We ran r²SCAN on C trapped at a vacancy of Pd in Pd2Si in P-62m (the lowest of the inequivalent Pd sites, C next to 2 Si and 2 Pd, including the vacancy's formation, C taken from CH4 with release of H2, removed Pd referred to the pure element) (remark: not checked against measurements) and found that its solution energy E_sol excluding zero-point energy is 5.17 eV and its solution energy E_sol including zero-point energy is 4.59 eV.
When the Sb(Ir) defect in IrO2 in P42/mnm (rich limits set by the pure elements or spontaneous vacancies, ignoring other compounds) is calculated with RPBE on r2SCAN geometries (remark: not checked against measurements), the defect formation energy of dissolved Sb, Ir-rich chemical potentials, bulk Sb reference is -1.02 eV and the defect formation energy of dissolved Sb, O-rich chemical potentials, bulk Sb reference is -2.84 eV.